Li2TaNbO6 (R3) / r²SCAN / ε∞ (r2SCAN) 4.79